Computed values

## tetragonal MnPt5Bi (space group No. 123)
DFT-r2SCAN results
states at the Fermi level per eV per atom of its element (Mn 3d): 0.16
states at the Fermi level per eV per atom of its element (Pt 5d): 0.45
states at the Fermi level per eV per atom of its element (Bi 6s): 0.052
states at the Fermi level per eV per atom of its element (Bi 6p): 0.29

## orthorhombic Zr6WRh5 (space group No. 71)
DFT-r2SCAN results
states at the Fermi level per eV per atom of its element (Zr 4d): 0.65
states at the Fermi level per eV per atom of its element (W 5d): 0.35
states at the Fermi level per eV per atom of its element (Rh 4d): 0.65